crystal  symmetry  case  method  substitution energy E$_{sub}$ [eV]
Ge5 Si9  R3m  Sb$_{Ge}$ (site 4 of 5), 1 in 15  PET-OMat-S (machine-learned potential)  0.83